Calculated properties

Formula; Space group; Functional; Remark; Highest polar longitudinal frequency [cm-1]; experimental value
aeschynite-type WCrYO6; -; r2SCAN+U and HSE06; -; 895; -
NaMg(SO4)F; C2/c; r2SCAN meta-GGA; -; 1213; -
perovskite strontium hafnium sulfide; -; r2SCAN meta-GGA; -; 366; -
GaS (gallium(II) sulfide); P-6m2; r2SCAN and r2SCAN+rVV10; -; 359; -
AgZnCrF6; P-31c; r2SCAN+U and HSE06; -; 592; -
LaBiO2Se; P21/m; r2SCAN meta-GGA; -; 512; -
beta-magnesium chloride; -; r2SCAN and r2SCAN+rVV10; -; 401; -
cobalt gallium chromium oxide (CoGaCrO4); P4_122; r2SCAN+U and HSE06; -; 699; -
lithium magnesium silicide (Li2MgSi); P-43m; r2SCAN meta-GGA; -; 425; -
K2NbCl6; P4/mnc; PBEsol+U; has imaginary modes; 356; -
NaCu3F7; C2/c; r2SCAN and HSE06; -; 618; -
orthorhombic-I zirconia; Pbca; r2SCAN meta-GGA; -; 787; ZrO2 (fluorite, Fm-3m): zone-centre LO phonon = 680 cm⁻¹
HoO2H2Cl; P2_1/m; r2SCAN and r2SCAN+rVV10; -; 3721; -
KSn4P3O12; R3c; r2SCAN meta-GGA; -; 1114; -
CoS2O6F2; P-3; r2SCAN+U+rVV10 and HSE06; -; 1339; -
CuSeO3 (copper selenite); P-1; r2SCAN and HSE06; -; 843; -
CsIOF4; Pnma; r2SCAN meta-GGA; -; 900; -
BaYCuSeS2; Cmcm; r2SCAN meta-GGA; -; 291; -
wurtzite boron phosphide; P6_3mc; r2SCAN meta-GGA; -; 820; BP (zincblende, F-43m): zone-centre LO phonon = 827 cm⁻¹ (Raman)
cobalt ludwigite (Co3O5B); -; r2SCAN+U and HSE06; -; 1364; -
RbSmC2O6; C2/c; r2SCAN meta-GGA; -; 1625; -
MgHgTe2; R3m; r2SCAN and r2SCAN+rVV10; -; 271; -
sodium copper zirconium sulfide (NaCuZrS3); Cmcm; r2SCAN meta-GGA; -; 341; -
silver bismuth scandium sulfide (Ag2BiScS4); P2/m; r2SCAN meta-GGA; -; 296; -